Simulation summary

formula, case, method, remark, result
Langmuir–Hinshelwood step cyclo[CCCH2CH2CHCHCH2CH](a) + O(a) → cyclo[CCCH2CH2CCHCH2CH](a) + OH(a) over Rh(211), -, rev-vdW-DF2, not checked against measurements, reaction energy (each species adsorbed separately) 0.22 eV
pristine Ru(0001), "reaction Mo(MeCp)(CO)2(NO) → Mo(MeCp)(CO)2* + NO* (Mo(MeCp)(CO)2(NO) = dicarbonyl(methylcyclopentadienyl)(nitrosyl)molybdenum), lateral cell area: 1.01 nm²", optB88-vdW//r²SCAN+rVV10, not checked against measurements, reaction energy (from the separated reactants to the adsorbed products) -3.64 eV
bare TiN(100), "reaction [C6H13S]* + Ru(tmm)(CO)3 → [C6H13S]Ru(tmm)(CO)2* + CO (Ru(tmm)(CO)3 = tricarbonyl(trimethylenemethane)ruthenium) at a full inhibitor layer of hexanethiol (bound by HexSH → C6H13S* + ½ H2; 5.6 per nm²), less one molecule per cell,, 1.78 nm² cell", optB88-vdW//r²SCAN+rVV10, not checked against measurements; other bonds change too, reaction energy (from the separated reactants to the adsorbed products) 1.73 eV; reaction energy (from the separated reactants to the separated products) 1.53 eV
SiHF2* dissociation into SiHF* and F* on the Si-terminated C49-TiSi2(021) surface (a < c < b), -, RPBE//rev-vdW-DF2, not checked against measurements, reaction energy (each species adsorbed separately) 0.12 eV
bare W(110), "reaction HfCp2Me2 → Hf(C5H5)2Me* + Me* (HfCp2Me2 = bis(cyclopentadienyl)dimethylhafnium) at a full inhibitor layer of acetylacetone (enol) (bound by Hacac → C5H7O2* + ½ H2; 2.7 per nm²), less one molecule per cell,, 1.48 nm² cell", rev-vdW-DF2//r²SCAN+rVV10, not checked against measurements, reaction energy (from the separated reactants to the adsorbed products) -0.63 eV
reaction NbCp(CO)* → Nb(Cp)* + CO* on Si-terminated NbSi2(10-12), -, optB88-vdW//rev-vdW-DF2, this method puts whole depositions too far uphill; the surface itself rearranges, reaction energy (each species adsorbed separately) -0.08 eV
bare Mo(110), "reaction MoOF4 → MoOF3* + F* at a full inhibitor layer of butanethiol (bound by BuSH → C4H9S* + ½ H2; 5.9 per nm²), less one molecule per cell,, 1.54 nm² cell", optB88-vdW//r²SCAN+rVV10, "not checked against measurements; the inhibitors move aside, over an unknown barrier", reaction energy (from the separated reactants to the adsorbed products) -2.50 eV
"SiH2* ⟶ SiH* + H* at the Si-terminated (011) facet of RhSi (MnP structure type, lattice constants b < a < c)", -, RPBE//rev-vdW-DF2, not checked against measurements, reaction energy (each species adsorbed separately) -0.13 eV
CHCNC* → CHC* + CN* on Al/Ir-terminated IrAl(110), -, r²SCAN+rVV10//rev-vdW-DF2, not checked against measurements, reaction energy (each species adsorbed separately) -0.44 eV
conversion of adsorbed CH2CH and adsorbed oxygen into adsorbed CH2C and adsorbed OH on Pt(111), -, r²SCAN+rVV10//rev-vdW-DF2, not checked against measurements, reaction energy (each species adsorbed separately) -0.27 eV
splitting of chemisorbed SiH2Cl into adsorbed SiHCl and a hydrogen adatom on Si-terminated CoSi2(111), -, RPBE//rev-vdW-DF2, not checked against measurements, reaction energy (each species adsorbed separately) -0.35 eV
the reaction SiCl3CH3* → CH3* + SiCl3* on Si-terminated tetragonal WSi2(112), -, optB88-vdW//rev-vdW-DF2, not checked against measurements, reaction energy (each species adsorbed separately) -1.16 eV